When the (100) surface of ZrRhSi [Pnma] (ending in Zr over Rh) is calculated with r²SCAN, the vertical relaxation of surface zirconium (negative towards the centre of the slab) is -0.21 Å. When the (10$\bar{2}$) surface of CoInTiS$_3$ [P2$_1$/m] (S (out of TiS) termination above Ti (out of TiS) and InS) is calculated with r²SCAN, the vertical relaxation of surface sulfur (negative towards the centre of the slab) is -0.04 Å. We ran r²SCAN on the (10$\bar{1}$0) surface of hexagonal barium titanium oxide (2 O termination above Ba$_2$Ti$_2$O$_2$) and found that its vertical relaxation of surface oxygen (negative towards the centre of the slab) is -0.12 Å. We ran r²SCAN on the (01-12) surface of Ni2AuSn4 [R-3m] (ending in Sn over NiSn) and found that its vertical relaxation of surface tin (negative towards the centre of the slab) is 0.00 Å. When the (0001) surface of BaSn$_2$ [P$\bar{3}$m1] (a half layer of Ba termination above Sn) is calculated with r²SCAN, the vertical relaxation of surface barium (negative towards the centre of the slab) is -0.49 Å. We ran r²SCAN on the (001) surface of Ta$_4$N$_5$ [I4/m] (Ta$_4$N$_5$ termination above Ta$_4$N$_5$) and found that its vertical relaxation of surface tantalum (negative towards the centre of the slab) is -0.13 Å. We ran r2SCAN+rVV10 on the (2$\bar{1}$$\bar{1}$2) surface of Ni$_2$RhTe$_6$ [P$\bar{3}$1m] (3 Te termination above Ni$_2$Rh) and found that its vertical relaxation of surface tellurium (negative towards the centre of the slab) is 0.02 Å. When the (130) surface of Ba$_2$Nb$_2$O$_7$ [Cmc2$_1$] (O termination above O and Ba) is calculated with r²SCAN, the vertical relaxation of surface oxygen (negative towards the centre of the slab) is 0.38 Å. We ran r²SCAN on the (001) surface of Cu$_2$(PO$_4$)F [C2/c] (a half layer of Cu termination above OF, 2 O, Cu, O, P, P, O, Cu, 2 O, OF and 2 Cu) and found that its vertical relaxation of surface copper (negative towards the centre of the slab) is -0.63 Å. When the (110) surface of PrTi2Al20 [Fd-3m] (ending in 1.5 Al (out of 5 Al) over half a plane of TiAl, 2 Al, 3.5 Al (out of 5 Al) and PrTiAl5) is calculated with r²SCAN, the vertical relaxation of surface aluminum (negative towards the centre of the slab) is -0.19 Å. We ran r²SCAN on the (10$\bar{1}$0) surface of BaLaZn$_2$Ge$_2$ [P$\bar{3}$m1] (a half layer of BaLa termination above ZnGe) and found that its vertical relaxation of surface barium (negative towards the centre of the slab) is -0.02 Å and its vertical relaxation of surface lanthanum (negative towards the centre of the slab) is -0.16 Å. When the (100) surface of Ga4Sb3As [P-43m] (ending in half a plane of Sb over 2 Ga) is calculated with r2SCAN+rVV10, the vertical relaxation of surface antimony (negative towards the centre of the slab) is 0.10 Å.